DFT results

Within MACE-MPA-0 (machine-learned potential), the (10-11) surface of RuIr3 [P63/mmc] (9.6 Å film) is found to have a surface formation energy of 2.78 J/m^2.
Within EAM (force field), the (101) tetragonal Pd3Al surface [No. 140] (6.7 Å thick film) (remark: doubtful) is found to have a surface formation energy of 1.39 J/m^2.
The (100) surface of TiTa8 [I4/mmm] (9.8 Å film) was studied in SOGGA (remark: doubtful: it includes the strain energy of another functional's geometry), where its surface formation energy equals 2.86 J/m^2.
The (11-20) surface of Zr6Ti12O [R-3m] (9.0 Å film) was studied in GAM (remark: doubtful: it includes the strain energy of another functional's geometry), where its surface formation energy equals 2.24 J/m^2.
The (110) surface of Y5GaAl4 [P4/mmm] (7.5 Å film) was studied in DFT (PBEsol), where its surface formation energy equals 1.29 J/m^2.
the (110) tetragonal Sc2NiGa surface [No. 123] (6.8 Å thick film) was studied in r2SCAN meta-GGA, where its surface formation energy equals 1.40 J/m^2.
Within DFT (PBEsol), the (11-20) surface of MgTi4InN2 [P-6m2] (6.1 Å film) is found to have a surface formation energy of 2.05 J/m^2.
Within HSE06 hybrid DFT, the (100) monoclinic BaCaCuO3 surface [No. 12] (6.2 Å thick film) (remark: doubtful: it includes the strain energy of another functional's geometry) is found to have a surface formation energy of 0.53 J/m^2.
Within HSEsol, the (10-10) hexagonal Sc3NiGa3Ge2 surface [No. 189] (22.9 Å thick film) (remark: doubtful: it includes the strain energy of another functional's geometry) is found to have a surface formation energy of 1.15 J/m^2.
Within MACE-MPA-0 (machine-learned potential), the (10-10) rhombohedral RuRh2Pd surface [No. 166] (7.7 Å thick film) is found to have a surface formation energy of 2.21 J/m^2.
Within DFT (PBEsol), the (101) tetragonal Ca5Mg4Al surface [No. 123] (7.6 Å thick film) is found to have a surface formation energy of 0.77 J/m^2.
the (010) orthorhombic Cu2SiS3 surface [No. 43] (5.5 Å thick film) was studied in r2SCAN+D3(BJ)-ATM (remark: doubtful: it includes the strain energy of another functional's geometry), where its surface formation energy equals 0.59 J/m^2.
the (11-20) hexagonal TaWCN surface [No. 187] (5.8 Å thick film) was studied in HISS (remark: doubtful: it includes the strain energy of another functional's geometry), where its surface formation energy equals 3.73 J/m^2.
Within r2SCAN meta-GGA, the (010) surface of Y2PdGe [Amm2] (11.6 Å film) is found to have a surface formation energy of 1.45 J/m^2.
Within DFT (PBEsol), the (010) monoclinic In2Al3PAs4 surface [No. 8] (4.1 Å thick film) is found to have a surface formation energy of 0.60 J/m^2.
the (11-20) rhombohedral La2RhSe surface [No. 166] (6.2 Å thick film) was studied in HSEsol+SOC (remark: doubtful: it includes the strain energy of another functional's geometry), where its surface formation energy equals 1.10 J/m^2.
the (11-20) rhombohedral Mn3Fe3Co surface [No. 160] (3.6 Å thick film) was studied in PET-OMat-S (machine-learned potential) (remark: not the ground state), where its surface formation energy equals 2.67 J/m^2.
the (100) tetragonal CaRuAsF surface [No. 129] (4.0 Å thick film) was studied in PET-MAD-S 1.6 (machine-learned potential), where its surface formation energy equals 1.25 J/m^2.
Within WC, the (001) tetragonal V2MoO6 surface [No. 136] (8.2 Å thick film) (remark: doubtful: it includes the strain energy of another functional's geometry) is found to have a surface formation energy of 1.38 J/m^2.
Within PET-MAD-S 1.6 (machine-learned potential), the (110) surface of AuCu4 [I4/mmm] (5.8 Å film) is found to have a surface formation energy of 1.51 J/m^2. Measurements on Cu0.8Au0.2 (alloy) find a mean surface energy of 1.16 J/m² (1123 K).
Within r2SCAN+SOC, the (110) tetragonal Hf5Ru4In surface [No. 123] (9.0 Å thick film) (remark: doubtful: it includes the strain energy of another functional's geometry) is found to have a surface formation energy of 2.14 J/m^2.
Within DFT (PBEsol), a (001) slab of LuAP (LuAlO3) (10.2 Å thick film) is found to have a surface formation energy of 1.80 J/m^2.
the (010) monoclinic MgCdSSe surface [No. 6] (10.4 Å thick film) was studied in r2SCAN meta-GGA, where its surface formation energy equals 0.50 J/m^2.
Within HSE06 hybrid DFT, the (101) tetragonal Mg3IrAu2 surface [No. 123] (15.0 Å thick film) (remark: doubtful: it includes the strain energy of another functional's geometry) is found to have a surface formation energy of 1.45 J/m^2.
The (11-20) surface of 2H-BaNiO3 [P63/mmc] (11.2 Å film) was studied in DFT (PBEsol), where its surface formation energy equals 0.90 J/m^2.
Within HSE06 hybrid DFT, the (100) monoclinic NbW4Mo surface [No. 12] (11.7 Å thick film) (remark: doubtful: it includes the strain energy of another functional's geometry) is found to have a surface formation energy of 3.87 J/m^2.
the (11-20) rhombohedral Cd4ZnSSe4 surface [No. 160] (8.4 Å thick film) was studied in r2SCAN meta-GGA, where its surface formation energy equals 0.35 J/m^2.
Within DFT-LDA, the (100) tetragonal Sc5In2Al surface [No. 139] (8.9 Å thick film) (remark: doubtful: it includes the strain energy of another functional's geometry) is found to have a surface formation energy of 1.38 J/m^2.
Within rev-vdW-DF2, the (110) tetragonal Ba2Se3 surface [No. 109] (6.4 Å thick film) (remark: doubtful: it includes the strain energy of another functional's geometry) is found to have a surface formation energy of 0.56 J/m^2.
Within SevenNet-0 (machine-learned potential), the (110) surface of Y2ZnAl [Fm-3m] (12.6 Å film) is found to have a surface formation energy of 0.89 J/m^2.
the (10-10) trigonal ZrNbMn4 surface [No. 164] (4.2 Å thick film) was studied in PET-OMat-S (machine-learned potential), where its surface formation energy equals 2.44 J/m^2.
the (100) orthorhombic Mn3B4 surface [No. 71] (7.3 Å thick film) was studied in r2SCAN meta-GGA (remark: doubtful), where its surface formation energy equals 2.91 J/m^2.